compound & symmetry & theory & result \\
\hline
scheelite-type SrZnF$_4$ & - & HSEsol & ΔE$_f$ -3.30 eV atom⁻¹ \\
Li7AsSe2 & I4/mmm & r2SCAN+rVV10, harmonic & r2SCAN frequency of the lowest optical mode at Γ (negative values denote imaginary frequencies) 98 1/cm; r2SCAN frequency of the highest-lying Γ phonon before the LO-TO correction 452 1/cm; lowest cell-doubling phonon frequency (r2SCAN, negative if imaginary) 57 1/cm; r2SCAN most negative phonon frequency (0 if no imaginary modes) 0 1/cm; phonon cutoff frequency from r2SCAN 506 1/cm; r2SCAN phonon frequency averaged over all modes 259 1/cm \\